{"formula": "Pd4Se", "sg": "#114", "case": "biaxial ε∥ = +0.5%, (001) plane", "xc": "PBE", "DOS near EF (about ±0.2 eV) [states/eV per atom]": 0.480}
{"formula": "EuPd2Sn2", "sg": "#129", "case": "biaxial ε∥ = -1.5%, (100) plane", "xc": "PBEsol", "remark": "doubtful", "DOS near EF (about ±0.2 eV) [states/eV per atom]": 1.044, "spin polarization ratio near the Fermi energy [%]": 55.81}
{"formula": "HfWC2", "sg": "#25", "xc": "PBE", "DOS near EF (about ±0.2 eV) [states/eV per atom]": 0.747, "mean Fermi speed [10⁵ m/s]": 2.982}
{"formula": "WMoC", "sg": "#156", "case": "-4.5% axial strain in the [1-100] direction", "xc": "MS2", "DOS near EF (about ±0.2 eV) [states/eV per atom]": 0.497, "mean Fermi speed [10⁵ m/s]": 6.606}